First-principles data

| crystal | space group | functional | result |
|---|---|---|---|
| CaAu4Zn2 | I4/mmm, no. 139 | r²SCAN | unscreened Drude plasma energy 5.85 eV; LSPR quality factor −ε′/ε″ (λ = 633 nm) 0.72; solar absorptance of an opaque sample 30 %; visible transmittance T_vis at a film thickness of 10 nm 24 %; width of the photon-energy range with hyperbolic dispersion 0.00 eV; average interband ε₂ between 800 and 2500 nm 31 |
| Mn6NiGaN2 | Fm-3m, no. 225 | r²SCAN | unscreened Drude plasma energy 3.01 eV; energy of the lowest plasmon mode 14.90 eV; solar absorptance of an opaque sample 52 %; visible transmittance T_vis at a film thickness of 10 nm 27 %; average interband ε₂ between 800 and 2500 nm 22 |
| BaCaZn10 | Pmmm, no. 47 | r²SCAN | unscreened Drude plasma energy 5.04 eV; minimum principal-axis bare plasma energy ħω_p,min 3.94 eV; energy of the lowest plasmon mode 11.17 eV; LSPR quality factor −ε′/ε″ (λ = 633 nm) 0.26; solar absorptance of an opaque sample 31 %; visible transmittance T_vis at a film thickness of 10 nm 16 % |
| Cu4AuGa | Pmmn, no. 59 | r²SCAN | unscreened Drude plasma energy 7.58 eV; minimum principal-axis bare plasma energy ħω_p,min 7.32 eV; LSPR quality factor −ε′/ε″ (λ = 633 nm) 2.1; solar absorptance of an opaque sample 21 %; visible transmittance T_vis at a film thickness of 10 nm 42 %; width of the photon-energy range with hyperbolic dispersion 0.00 eV |
| Ba2GaSn3 | Cm, no. 8 | r²SCAN | unscreened Drude plasma energy 2.91 eV; minimum principal-axis bare plasma energy ħω_p,min 2.64 eV; energy of the lowest plasmon mode 10.55 eV; solar absorptance of an opaque sample 57 %; visible transmittance T_vis at a film thickness of 10 nm 26 %; width of the photon-energy range with hyperbolic dispersion 0.00 eV |
| LiPrSn | P6_3mc, no. 186 | r²SCAN | unscreened Drude plasma energy 1.63 eV; minimum principal-axis bare plasma energy ħω_p,min 1.44 eV; energy of the lowest plasmon mode 12.35 eV; solar absorptance of an opaque sample 54 %; visible transmittance T_vis at a film thickness of 10 nm 33 %; width of the photon-energy range with hyperbolic dispersion 0.00 eV |
| BaPdInSn2 | I4mm, no. 107 | r²SCAN | unscreened Drude plasma energy 4.00 eV; energy of the lowest plasmon mode 11.29 eV; LSPR quality factor −ε′/ε″ (λ = 633 nm) 0.27; solar absorptance of an opaque sample 37 %; visible transmittance T_vis at a film thickness of 10 nm 33 %; width of the photon-energy range with hyperbolic dispersion 0.00 eV |
| Mg3Ag12In | P4/mmm, no. 123 | r²SCAN | unscreened Drude plasma energy 7.72 eV; minimum principal-axis bare plasma energy ħω_p,min 7.20 eV; energy of the lowest plasmon mode 7.33 eV; LSPR quality factor −ε′/ε″ (λ = 633 nm) 4.9; solar absorptance of an opaque sample 14 %; visible transmittance T_vis at a film thickness of 10 nm 51 % |